First-principles data

C on N's site in Ga3AlN4 [Cmc21] was studied in r²SCAN+rVV10, against HSE06's band edges, where its defect's donor level, below the conduction-band bottom equals 3.26 eV, its defect's acceptor level, above the valence-band top equals 1.19 eV, its defect's deepest level, from the nearer band edge equals 1.19 eV, its peak energy of the acceptor's emission equals 2.14 eV and its defect's classical barrier to capture equals 2.46 eV.
Vanadium substituting for beryllium in magnesium beryllium sulfide (MgBe2S3) [Cc, No. 9] was studied in r²SCAN, against HSE06's band edges, where its defect's donor level, below the conduction-band bottom equals 1.93 eV, its depth of V's deepest level equals 1.93 eV and its defect's acceptor level, above the valence-band top equals 3.76 eV.
Within r²SCAN, against HSE06's band edges, As on Se's site in antifluorite K2Se [Fm-3m] is found to have a defect's donor level, below the conduction-band bottom of 2.36 eV, a defect's acceptor level, above the valence-band top of 2.20 eV and a defect's deepest level, from the nearer band edge of 0.80 eV.
Within r²SCAN, against HSE06's band edges, the hydrogen interstitial (H_i) in silver copper iodide (AgCu3I4) [P-43m, No. 215] is found to have a defect's donor level, below the conduction-band bottom of 2.42 eV, a defect's acceptor level, above the valence-band top of 1.11 eV, a defect's deepest level, from the nearer band edge of 1.11 eV and a formation energy of interstitial H⁺ at the valence-band top of 1.39 eV.
Interstitial H in BeGeAs2 [P41212] was studied in r²SCAN, against HSE06's band edges, where its defect's donor level, below the conduction-band bottom equals 0.28 eV, its defect's deepest level, from the nearer band edge equals 0.28 eV, its defect's acceptor level, above the valence-band top equals 0.68 eV and its formation energy of interstitial H⁺ at the valence-band top equals 1.25 eV.
Within r²SCAN, against HSE06's band edges, the chlorine interstitial (Cl_i) in orthorhombic perovskite SrHfO3 [Pnma, No. 62] is found to have a defect's donor level, below the conduction-band bottom of 3.70 eV, a defect's acceptor level, above the valence-band top of 2.15 eV and a defect's deepest level, from the nearer band edge of 2.15 eV.
The hydrogen interstitial (H_i) in famatinite-type InGa3P4 [I-42m, No. 121] was studied in r²SCAN, against HSE06's band edges, where its defect's donor level, below the conduction-band bottom equals 0.97 eV, its defect's acceptor level, above the valence-band top equals 1.25 eV, its defect's deepest level, from the nearer band edge equals 0.97 eV and its formation energy of interstitial H⁺ at the valence-band top equals 1.08 eV.
Phosphorus substituting for sulfur (PS) in Zn2GaS3I [Pnma, No. 62] was studied in r²SCAN, against HSE06's band edges, where its defect's donor level, below the conduction-band bottom equals 2.28 eV, its dopant acceptor level above the valence-band top equals 1.29 eV and its defect's deepest level, from the nearer band edge equals 1.29 eV.
Within r²SCAN, against HSE06's band edges, cobalt substituting for nickel (CoNi) in potassium nickel gallium oxide (KNi2GaO6) [P-31m, No. 162] is found to have a defect's donor level, below the conduction-band bottom of 2.17 eV, a defect's acceptor level, above the valence-band top of 2.36 eV, a defect's deepest level, from the nearer band edge of 0.97 eV, a peak energy of the acceptor's emission of 2.15 eV and a defect's classical barrier to capture of 39.02 eV.
Within r²SCAN, against HSE06's band edges, the hydrogen interstitial (H_i) in zircon-type LuAsO4 is found to have a defect's donor level, below the conduction-band bottom of 1.87 eV, a defect's acceptor level, above the valence-band top of 4.10 eV, a defect's deepest level, from the nearer band edge of 1.87 eV and a formation energy of interstitial H⁺ at the valence-band top, from H2 gas of -2.13 eV.
Within r²SCAN, against HSE06's band edges, F on N's site in ScAl3N4 [Pm-3m] is found to have a defect's donor level, below the conduction-band bottom of 0.42 eV and a depth of F's deepest level of 0.42 eV.
The hydrogen interstitial (H_i) in copper beryllium gallium telluride (CuBe2GaTe4) [I-4, No. 82] was studied in r²SCAN, against HSE06's band edges, where its defect's donor level, below the conduction-band bottom equals 0.87 eV, its defect's deepest level, from the nearer band edge equals 0.74 eV, its defect's acceptor level, above the valence-band top equals 0.74 eV and its formation energy of interstitial H⁺ at the valence-band top equals 1.42 eV.
Within r²SCAN+rVV10, against HSE06's band edges, interstitial H in LiGeB6 [Cmce] is found to have a defect's donor level, below the conduction-band bottom of 0.65 eV, a defect's acceptor level, above the valence-band top of 1.94 eV, a defect's deepest level, from the nearer band edge of 0.65 eV and a formation energy of interstitial H⁺ at the valence-band top of 0.52 eV.
Within a hydrogen-like model (on r²SCAN+rVV10's band mass), interstitial H in CsZnIn2As3 [P42/mmc] (remark: a hydrogen-like estimate) is found to have a defect's donor level, below the conduction-band bottom of 0.00 eV and a defect's deepest level, from the nearer band edge of 0.00 eV.
Within r²SCAN+rVV10, against HSE06's band edges, the hydrogen interstitial (H_i) in cadmium beryllium telluride (CdBe4Te5) [I-4m2, No. 119] is found to have a defect's donor level, below the conduction-band bottom of 1.78 eV, a defect's acceptor level, above the valence-band top of 0.69 eV, a defect's deepest level, from the nearer band edge of 0.69 eV and a formation energy of interstitial H⁺ at the valence-band top of 1.44 eV.
Chlorine substituting for oxygen (ClO) in yttrium aluminum hafnium oxide (YAlHf2O7) [Cmcm, No. 63] was studied in r²SCAN, against HSE06's band edges, where its defect's donor level, below the conduction-band bottom equals 0.71 eV and its defect's deepest level, from the nearer band edge equals 0.71 eV.